Calculated properties

With r2SCAN meta-GGA, we obtain for Ba8RhIn2 (C2/m, #12) a resistivity–mean free path product along the worst axis of 104 ×10⁻¹⁶ Ω m² and a spin polarization of the current of 32 %.